Ba₂ZrTiO₆ (P4/mmm, #123), uniaxially strained by +1.6% along [001], zero transverse strain / AM05 / calculated direct band gap: 2.178 eV
CdGa₂Te₄ (I-4, #82), in the unit cell of CdIn₂Te₄ / HSE06@PBE / calculated direct band gap: 1.358 eV